DFT results

DFT-r2SCAN predicts that β-PdCu has a ⟨ε_2^inter⟩ (λ = 800–2500 nm) of 22.9, a volume-normalized absorption cross-section of a small spherical particle in water, averaged over λ = 700–1350 nm of 5.6 μm² per μm³ and a volume-normalized absorption cross-section of a small spherical particle in water, averaged over λ = 400–700 nm of 19.0 μm² per μm³.